Calculated properties

SrCaGa4 (F-43m, cubic), neutral antisite Sr on the Ca sublattice (Sr_Ca), 48-atom cell, μi = μi(pure element); r²SCAN+SOC (remark: doubtful: it includes the strain energy of another functional's geometry); defect formation energy 0.08 eV
Co12CuPd3 (P-6m2, hexagonal); EAM (force field); single-crystal elastic constant C44 50.88 GPa; Γ-point frequency of the computational cell's topmost phonon branch 302.7 cm-1; mixing enthalpy with respect to P-6m2 Co3Cu and P-6m2 Co3Pd -2.856 meV/atom; VRH Poisson's ratio 0.353; longitudinal sound velocity vl (polycrystalline) 5.085 km/s; shear sound speed (polycrystalline) 2.423 km/s
Bi4STeSe4 (Cm); HSE06+D3; average distance between Te and its 3 nearest neighbours 3.006 Å; average distance between Se and its 3 nearest neighbours 2.951 Å
FeCoNi (Imm2, orthorhombic), Al dopant on a Ni site (Al_Ni), 1 of 9 replaced; PBEsol; density of states within about 0.4 eV of the Fermi energy 1.136 states/eV per atom; spin polarization near the Fermi level -41.33 %; net spin magnetic moment per cell 40.43 Bohr magnetons; maximum site-projected spin moment 2.495 Bohr magnetons